First-principles data

- ZrIn2Al (#139), point defect Al(i)^0, 36-atom supercell, referenced to the pure elements: r2SCAN (remark: doubtful) ΔEf 1.80 eV
- Sc2Rh5AlB2 (#127), point defect Vac(Rh)^0 (4-fold site), 40-atom supercell, referenced to the pure elements: SG4 (remark: doubtful: it includes the strain energy of another functional's geometry) ΔEf 3.07 eV